Simulation summary

WPtS$_4$ (P2/m, monoclinic)
functional: rev-vdW-DF2
average nearest-neighbor distance at the 6-coordinate W site: 2.422 Å

ReWS$_2$Te$_2$ (Pm, monoclinic)
functional: PBE+D3(BJ)
average nearest-neighbor distance at the 6-coordinate W site: 2.566 Å

WSnS$_4$ (P2/m, monoclinic)
functional: r2SCAN+rVV10
average nearest-neighbor distance at the 6-coordinate W site: 2.421 Å